optB88-vdW//rev-vdW-DF2 gives H elimination from cyclo[CH2CHCHCHCHCH]* to give C6H6* and H* on the (321) facet of Mo (remark: not checked against measurements) a reaction energy (each species adsorbed separately) of -0.69 eV. optB88-vdW//rev-vdW-DF2 predicts that the reaction HCOO* → HCO* + O* on Ir(211) (remark: not checked against measurements) has a reaction energy (each species adsorbed separately) of 0.03 eV. RPBE//rev-vdW-DF2 gives the dissociation of adsorbed CH2CHCHCH2 into adsorbed CH2CHCHCH and H on Ru(10-15) (remark: not checked against measurements) a reaction energy (each species adsorbed separately) of 0.67 eV. RPBE//r2SCAN+rVV10 predicts that the reaction O-Zr(C5H5)(NMe2)2* + H → O-Zr(C5H5)(NMe2)* + HNMe2 (ligand's removal by a hydrogen atom; following O-H* + ZrCp(NMe2)3 → O-Zr(C5H5)(NMe2)2* + HNMe2; the grafted Zr is bonded to one O of the surface) on α-cristobalite SiO2(101) with 4.9 single silanols per nm² (1.63 nm² cell) (remark: not checked against measurements; other bonds change too) has a reaction energy (from the separated reactants to the separated products) of -1.21 eV, a reaction energy (from the separated reactants to the adsorbed products, before desorption) of -1.41 eV and a desorption energy of the gaseous product of 0.20 eV. optB88-vdW//r2SCAN+rVV10 predicts that the reaction N-H* + Si(nPr)Cl3 → N-Si(nPr)Cl2* + HCl (Si(nPr)Cl3 = trichloro(propyl)silane) on amorphous Si3N4 with 4.3 NH2 and 4.3 NH per nm² (1.16 nm² cell) (remark: not checked against measurements; its edge-sharing tetrahedra may be unusually reactive; one patch of a glass that a learned potential made; the slab has a lower form) has a reaction energy (from the separated reactants to the adsorbed products) of -0.48 eV, a reaction energy (from the separated reactants to the separated products) of -0.17 eV and a desorption energy of the gaseous product of 0.32 eV. r2SCAN+rVV10//rev-vdW-DF2 predicts that the dissociation of adsorbed CH3C(CH)O into adsorbed CH3C(C)O and H on Rh(111) (remark: not checked against measurements; the slab's lower magnetic state isn't used) has a reaction energy (each species adsorbed separately) of -0.08 eV. RPBE//rev-vdW-DF2 gives the reaction Zn(C2H5)F* → Zn(C2H5)* + F* on W(110) (remark: this method puts whole depositions too far uphill; an adsorbate has partly split) a reaction energy (each species adsorbed separately) of -0.10 eV.